First-principles data

crystal	space group	system	method	remark	result
aqueous cleavage of the Si-O bond of Si(OH)-O at a corner of the prism Si6O9, on the edge between its two triangles, whose other corners bear H (a cluster model of SiO2) by HF2⁻	-	3 further explicit waters, etchant at 1 mol/L, associative path	r²SCAN-D4/SMD//B3LYP-D4	this method missed its lab check; the change with temperature is unreliable	log10 of the pseudo-first-order Eyring rate constant per bond in s⁻¹ at 80 °C and 1 mol/L etchant 4.6
bixbyite diindium trioxide	-	W substituting for In (W<sub>In</sub>), in its lowest form at each charge	DFT-HSE06	not checked against measurements	ΔE<sub>f</sub> (q = +3, E<sub>F</sub> = E<sub>VBM</sub>) at a hydrostatic volume change ΔV/V<sub>0</sub> = -1.5% 20 meV; ΔE<sub>f</sub> (q = +3, E<sub>F</sub> = E<sub>VBM</sub>) at a hydrostatic volume change ΔV/V<sub>0</sub> = +1.5% -24 meV; E<sub>f</sub>(ε) − E<sub>f</sub>(0) for charge state q = +3 with E<sub>F</sub> at the VBM, biaxial strain ε = -2% in the (001) plane, most favorable orientation 111 meV; E<sub>f</sub>(ε) − E<sub>f</sub>(0) for charge state q = +3 with E<sub>F</sub> at the VBM, biaxial strain ε = +2% in the (001) plane, most favorable orientation 15 meV; formation energy at -1% strain under [110] uniaxial stress relative to the unstrained crystal, charge state +3, energetically most favourable orientation, Fermi level at the valence band maximum 18 meV; formation energy at +1% strain under [110] uniaxial stress relative to the unstrained crystal, charge state +3, energetically most favourable orientation, Fermi level at the valence band maximum -3 meV
amorphous InGaZnO4	-	Zn atom (with a share of the trapped electrons; neighbours O at 1.98, 2.01 and 2.04 Å; nearest metal Ga at 2.82 Å; 1.65 Å from the defect) at an O vacancy (charge 0; the missing O was bonded to 2 Ga and 1 Zn; nearest metals Ga at 1.6 Å, Zn at 1.6 Å, Ga at 1.7 Å, Zn at 3.1 Å and In at 3.3 Å)	HSE06 on r²SCAN geometries	such values missed their lab check; a learned potential made the glass	nuclear quadrupole coupling constant C_Q of ⁶⁷Zn 19.2 MHz; EFG asymmetry parameter η 0.56
pristine W(110)	-	reaction Mo(MeCp)(CO)2(NO) → O* + C8H7MoNO2* (Mo(MeCp)(CO)2(NO) = dicarbonyl(methylcyclopentadienyl)(nitrosyl)molybdenum) at a full inhibitor layer of bis(dimethylamino)dimethylsilane (bound by SiMe2(NMe2)2 → SiC4H12N* + C2H6N*; 1.3 per nm²), 1.48 nm² cell	r²SCAN+rVV10	not checked against measurements; an unconfirmed saddle; the inhibitors move aside, over an unknown barrier	E<sub>TS</sub> − E(separated reactants) -0.74 eV
diamond cubic Si	Fd-3m	B on Si's site next to interstitial Mn, charge +1, spin 5/2, about C3v symmetry, nucleus: Si with 4 Si at 2.36 to 2.42 Å and 1 Mn at 2.82 Å, 2.82 Å from the atom with the most spin, mean of 3 alike	DFT-HSE06	-	spin-up minus spin-down electron count in the atom's Voronoi cell 0.035 electrons; N<sub>s</sub>↑ − N<sub>s</sub>↓ in the atom's PAW sphere 0.003 electrons; integrated p spin density inside the atomic PAW sphere 0.011 electrons; d-orbital spin population in the atom's PAW sphere 0.002 electrons
bare MgO(100)	-	surface Mg atom (bonded to 5 O; 2.2 Å below the adsorbate-free surface's top heavy atom) beside intact adsorbed Si2Cl6, coverage 0.71 per nm²	r²SCAN+rVV10	a bond of the surface opens	shortest Mg-O bond distance 2.01 Å; longest Mg–O bond length 2.07 Å
gaseous As(CF3)2	-	name: bis(trifluoromethyl)arsenic	B2GP-PLYP-D3(BJ)//ωB97X-D3(BJ)	not checked against measurements	vertical IP 10.23 eV; adiabatic IP (cation undergoes rearrangement) 8.95 eV; EA_v 2.32 eV; EA (adiabatic) 2.55 eV; vertical photodetachment energy of the anion 2.75 eV
CH<sub>2</sub>OH(ads) → CH<sub>2</sub>(ads) + OH(ads) on Rh(111)	-	-	r²SCAN+rVV10//rev-vdW-DF2	not checked against measurements; the slab's lower magnetic state isn't used	reaction energy for separately adsorbed reactants and products -0.44 eV
free-standing HfO<sub>2</sub> slab (parent phase: tetragonal P42/nmc, orientation: (100), cation layers: 8)	-	indexed on a 3.6 × 3.6 × 5.2 Å cell, with 1 × (O replaced by NH) on each face per 37 Å² cell	r²SCAN on r²SCAN+rVV10 geometries	not checked against measurements	parent bulk phase energy with the monoclinic (P21/c) bulk set to zero 147.5 meV per cation
amorphous SiO2 with 4.1 OH per nm²	-	reaction O-H* + MoF6 → O-MoF5* + HF at a full inhibitor layer of (dimethylamino)trimethylsilane (bound by SiMe3(NMe2) + H* → SiC3H9* + C2H7N; 2.8 per nm²), less one molecule per cell,, 1.45 nm² cell, gas at 10 Pa	transition-state theory on HSE06-D3(BJ)//r²SCAN+rVV10	not checked against measurements; one patch of a glass that a learned potential made; the slab has a lower form; with estimated vibrations	Arrhenius E<sub>a</sub> of the reaction from the adsorbed state at 400 °C 1.05 eV; log10 k<sub>fwd</sub> (k<sub>fwd</sub> in s⁻¹, adsorbed reactant) at 400 °C 3.4; log k<sub>b</sub> (base 10, backward reaction, s⁻¹) at 400 °C 6.2; log10 of the reaction probability per impingement at T = 400 °C -9.7
amorphous ternary oxide containing indium and zinc in a mole ratio of 5 to 1	-	In atom (bonded to 6 O; 1.99 Å from the defect) at an O vacancy (charge +2; the missing O was bonded to 3 In; nearest metals In at 2.0 Å, In at 2.3 Å, In at 2.7 Å, In at 3.2 Å and In at 3.3 Å)	DFT-r2SCAN	such values missed their lab check, which had only other elements; a learned potential made the glass	indium-115 quadrupolar coupling C_Q -196 MHz; EFG asymmetry parameter η 0.62
gas-phase dissociation BCl3(OMe2)⁺ → BCl2(OMe2)⁺ + Cl	-	-	ωB97M-V//ωB97X-D3(BJ)	not checked against measurements	0 K dissociation energy 0.29 eV